Calculated properties

At the DFT-r2SCAN level, the Mössbauer hyperfine parameters of 193Ir in tetragonal Fe14RhIr [P4/mmm] shows a Mössbauer quadrupole splitting of iridium of 0.16 mm/s, an EFG tensor eigenvalue Vzz for Ir of 1.05 ×10²¹ V/m² and an EFG asymmetry (Ir) of 0.00.

At the r2SCAN + spin-orbit coupling level, RbNdTe2 [R-3m] shows a relaxation-time-normalized electrical conductivity of the undoped crystal at 600 K of 2.6e-05 ×10¹⁸ per Ω m s.

According to r2SCAN with HSE06 band edges, a film of WN on 3C-SiC(110) (remark: this method failed its lab check) has an electron barrier height of 0.30 eV. Experimentally, WN on SiC (4H) has a Schottky barrier for electrons of 0.91 eV (n-type, before anneal).

At the DFT-r2SCAN level, the Mössbauer hyperfine parameters of 197Au in tetragonal Ba4IrAu [I4/mcm] shows a Mössbauer quadrupole splitting of gold of -0.10 mm/s, an EFG tensor eigenvalue Vzz for Au of -0.92 ×10²¹ V/m² and an EFG asymmetry (Au) of 0.00.

At the DFT-r2SCAN level, Sc2OsGa [P4/mmm] shows an unsigned quadrupole coupling constant (QCC) of Os of 380 MHz and a highest NQR transition frequency for Os of 190 MHz.

According to r2SCAN+rVV10, the Mössbauer hyperfine parameters of 197Au in monoclinic Rb3AuHCl [P21/m] has a Mössbauer quadrupole splitting of gold of 0.10 mm/s, an EFG tensor eigenvalue Vzz for Au of 0.95 ×10²¹ V/m² and an EFG asymmetry (Au) of 0.39.

At the r2SCAN with HSE06 band edges level, Bi on Y's site in YBiO3 [R3c] (remark: further charges may be stable) shows a classical electron capture barrier ΔEb (initial charge +2) of 0.40 eV.

At the DFT-r2SCAN level, tetragonal Sc2FeAl [P4/mmm] shows a C11 of 103 GPa, a C12 of 75.9 GPa, a C13 of 57.4 GPa, a C33 of 103 GPa, a C44 of 54.9 GPa and a C66 of 69.3 GPa.

According to DFT-r2SCAN, the 193Ir Mössbauer spectrum of CaIrGeSi2 [I4mm] has a Mössbauer quadrupole splitting of iridium of -0.76 mm/s, an EFG tensor eigenvalue Vzz for Ir of -4.91 ×10²¹ V/m² and an EFG asymmetry (Ir) of 0.00.

According to r2SCAN+rVV10 with HSE06 band edges, interstitial V in alpha-V2O5 [Pmmn] (in the growth that favours it most) (remark: further charges may be stable) has a ΔHf (EF = E_VBM + Eg/2) of -0.29 eV.

At the r2SCAN + spin-orbit coupling level, rhombohedral Mn4CrS8 [R-3m] shows a mL(Cr) with spins along the c direction of -0.019 μB and an orbital moment μL of Cr for spins parallel to the a axis of -0.017 μB.

According to DFT-HSE06, titanium in an interstitial position in Ge has a zero-phonon line energy E_ZPL for capture of an electron by the defect with charge +2 of 0.57 eV, a relaxation energy E_rel (electron capture, initial charge +2) of 0.06 eV, a peak emission energy Eem for electron capture at charge +2 (if radiative) of 0.51 eV and an emission bandwidth at 300 K for electron capture by a center of charge +2 of 0.13 eV.